Computed values

According to r2SCAN meta-GGA, GaAlP2 (112) (P-4m2) has an ionisation energy of 5.77 eV.
At the r2SCAN meta-GGA level, the (100) surface of ZrVIr (Amm2) (slab: large) shows an Ead of H using r²SCAN of -1.074 eV.
According to r2SCAN meta-GGA, Co3Ga2Ge (Cmmm) (no spin) has an enthalpy of formation of -0.04 eV/atom.
According to r²SCAN+rVV10, AgSbP2Te6 (R-3) has a computed Eg^dir of 1.00 eV.